Simulation summary

According to r²SCAN+D4, Bi4AuTe3 [R-3m] has a volume of 32.5 Å³/atom. At the DFT-r2SCAN level, Sr8Ti7GeO24 [Pm-3m] shows a volume of 11.8 Å³/atom. At the DFT-HSE06 level, Ag2GaBSe4 [I-4] shows a volume of 22.1 Å³/atom. At the DFT-r2SCAN level, SmRh2Si2 [I4/mmm] shows a volume of 16.6 Å³/atom. According to DFT (LDA), Mg3Ag5 [Cmmm] has a volume of 16.6 Å³/atom. According to DFT-r2SCAN, YCu4Au [F-43m] has a volume of 14.7 Å³/atom. At the DFT-r2SCAN level, SrLaAl2O5F [Cmcm] shows a volume of 11.0 Å³/atom. According to DFT-r2SCAN, Pd22Se3 [C222] has a volume of 16.5 Å³/atom.